formula  system  functional  remark  result
ThCr2Si2-type GdIr2Si2  (100) slab, 4.0 Å thick film  DFT (r2SCAN)  not the ground state  surface energy γ 2.16 J m-2
PtPdTe3Se  neutral Te vacancy (site 1 of 3) in a sheet, 24-atom supercell, referenced to the pure elements  DFT (r2SCAN)  doubtful: it includes the strain energy of another functional's geometry  ΔEf 1.25 eV